Simulation summary

Within DFT-r2SCAN, an O atom (bonded to 3 In and 1 Ga; 2.46 Å from the defect) at an O vacancy holding two H (charge +2; as one H on metal and a hydroxyl; the missing O was bonded to 2 In and 1 Ga; nearest metals Ga at 1.8 Å, In at 2.0 Å, In at 2.3 Å, In at 3.2 Å and In at 3.5 Å) in amorphous In-Ga-Zn oxide (In:Ga:Zn = 10:1:1) (remark: such values missed their lab check; a learned potential made the glass) is found to have a quadrupole coupling C_Q of ¹⁷O of -4.01 MHz and a field-gradient asymmetry η of 0.50.